Computed values

amorphous In-Ga-Zn-O (In:Ga:Zn = 4:1:1), O atom (bonded to 4 In; 3.07 Å from the defect) at an O vacancy holding one H (charge -1; as H on metal; the missing O was bonded to 1 In and 2 Ga; nearest metals Zn at 1.7 Å, In at 1.8 Å, In at 2.3 Å, In at 2.4 Å and Ga at 3.5 Å) | r²SCAN (remark: not checked against measurements; a learned potential made the glass; metals trap two of the electrons, and in HSE06 such forms are almost never as stable as charge +1; without the cell's charged background, about 0.2 eV higher per unit of positive charge; with the core hole its sign may differ) | initial-state O 1s core-level binding energy shift relative to the O average in the defect-free film 0.32 eV | change in the atom's initial-state O 1s binding energy on introducing the defect -0.12 eV